When ZnCd6Tm2 [P6/mmm] is calculated with r2SCAN, the mean atomic volume is 22.1 Å3/atom.
When Al3Zn3Pd4Ca2 [P6/mmm] is calculated with r2SCAN+rVV10, the mean atomic volume is 17.4 Å3/atom.
We ran PBE on NbCsOS2 [P4mm] and found that its mean atomic volume is 26.4 Å3/atom.
We ran r2SCAN+rVV10 on Cs2GeTe2S [P-1] and found that its mean atomic volume is 39.7 Å3/atom.